r²SCAN+rVV10 predicts that a top Si atom (originally bonded to 4 O) carrying 4 CH3COO (the surface has 4 H on its O atoms) on a-SiO2 with 1.4 free OH/nm² (1.45 nm² cell) (remark: a state may be metastable; another bridge of the slab opens too; one patch of a glass that a learned potential made; the site is in a strained three-membered ring; the surface is metastable, as it has a lower form) has a Bader charge of the Si atom of 3.34 e, a total Bader charge of the ligands of -3.31 e, an outward displacement of the Si atom of 1.84 Å, a length of the Si atom's shortest bond to the surface of 1.67 Å and a number of the Si atom's remaining bonds to the surface of 1.